Q: What does r2SCAN give for SrTa2O3(PO4)2 in R-3m, no. 166?
A: The bulk modulus is 94 GPa.

Task: estimate the r2SCAN+rVV10 result for cubic KAlO2.
Answer: bulk modulus 101 GPa

Task: estimate the r2SCAN result for Mg8CoPd40Sb7 in I4/mmm, no. 139.
Answer: bulk modulus 139 GPa

Q: What does r2SCAN+U+rVV10 give for Cs3Mo2Cl9 in P6_3/mmc, no. 194?
A: The bulk modulus is 16 GPa.

Task: estimate the r2SCAN+U result for V5O12 in P2_1/c, no. 14.
Answer: bulk modulus 48 GPa

Task: estimate the r2SCAN result for Ba3ZnRu2O9 in P63/mmc.
Answer: bulk modulus 121 GPa

Q: What does PBEsol give for LaRu3B2 in P6/mmm, no. 191?
A: The bulk modulus is 230 GPa.

Task: estimate the r2SCAN result for rocksalt ThC.
Answer: bulk modulus 139 GPa
Experimentally, it has a bulk modulus of 125 GPa.